Calculated properties

## HfGeSi2O8 (C222)
DFT (PBEsol) results
heat of formation: -2.60 eV per atom

## TiHfSr2O6 (I4/m)
DFT (PBEsol) results
lattice parameter a: 5.600 angstrom
cell parameter along the c axis: 8.042 angstrom
density: 6.551 g cm⁻³
average nearest-neighbor distance: 2.098 angstrom
shortest interatomic distance: 1.959 angstrom